Simulation summary

Crystal, Space group, Functional, Result
monoclinic Fr3NpCl6, C2/m, r2SCAN+rVV10, atomic volume 39.5 Å³ per atom
orthorhombic manganese sulfate, Pnma, r2SCAN+U, bulk modulus 70 GPa
orthorhombic Pd3InSn2, Cmcm, DFT-r2SCAN, atomic volume 20.1 Å³ per atom
trigonal Ba2Pd12Bi7, P-3, DFT-r2SCAN, mean Bader atomic volume of barium 26.4 Å3; mean Bader atomic volume of palladium 20.3 Å3; mean Bader atomic volume of bismuth 24.4 Å3